First-principles data

formula	space group	system	theory	result
CoGa2	P4/mmm, #123	(001)-oriented surface, film 17.1 angstroms in thickness	DFT (PBE)	mean distance to the nearest neighbour 2.506 Å; distance between the film's outermost nuclei 14.46 Å; shortest distance between two atoms 2.499 Å
PdSeS	P21/c	(001) surface, 11.6 Å film	DFT (PBEsol)	mean distance to the nearest neighbour 2.274 Å; distance between the film's outermost nuclei 10.60 Å; shortest distance between two atoms 2.068 Å
Ti2CN	P4/mmm, #123	(110)-oriented surface, film 12.9 angstroms in thickness	DFT (PBE)	mean distance to the nearest neighbour 2.100 Å; distance between the film's outermost nuclei 10.87 Å; shortest distance between two atoms 2.013 Å
CoAg	R-3m, #166	(10-10)-oriented surface, film 3.9 angstroms in thickness	DFT (PBEsol)	mean distance to the nearest neighbour 2.451 Å; distance between the film's outermost nuclei 2.571 Å; shortest distance between two atoms 2.204 Å
PtRu2GaAl2	Cmmm	(100) surface, 8.5 Å film	DFT (PBE)	mean distance to the nearest neighbour 2.588 Å; distance between the film's outermost nuclei 6.728 Å; shortest distance between two atoms 2.565 Å
ZrO2	P42/nmc, #137	(100)-oriented surface, film 5.4 angstroms in thickness	DFT (r2SCAN)	mean distance to the nearest neighbour 2.063 Å; distance between the film's outermost nuclei 3.863 Å; shortest distance between two atoms 2.041 Å
TiVO4	P-421m, #113	(100)-oriented surface, film 4.6 angstroms in thickness	DFT (PBEsol)	mean distance to the nearest neighbour 1.793 Å; distance between the film's outermost nuclei 4.246 Å; shortest distance between two atoms 1.768 Å
HfSn3Te4S4	-	sheet	DFT (r2SCAN)	mean distance to the nearest neighbour 2.695 Å; height between the outermost atoms 3.832 Å; lattice constant a 3.790 Å; lattice constant b 13.68 Å; mean distance from S to its 3 nearest neighbours 2.611 Å; mean distance from Te to its 3 nearest neighbours 2.910 Å